Compound  System  Functional  Remark  Radial force constant for the 6th shortest H–Al contact (counting Al atoms neighbouring H or its unrelaxed site) [eV/Å²]
AlN  point defect H(N), -1 charge state, spin 1/2, H relaxed to an interstitial-like position next to its vacated site  HSE06  from a small supercell, whose images affect the defect strongly; rough, as a distortion around the defect is nearly unstable  -0.1